DFT results

LaY2F3At6 in No. 8; PET-MAD-S 1.6+D3(BJ) (machine-learned potential); volume per atom: 30.3 A^3/atom
YScCS in No. 164; AM05; volume per atom: 16.7 A^3/atom
Zn5S2Se2Te in No. 160; PBEsol; volume per atom: 22.1 A^3/atom
CdI2-type hafnium diselenide; rev-vdW-DF2; volume per atom: 24.9 A^3/atom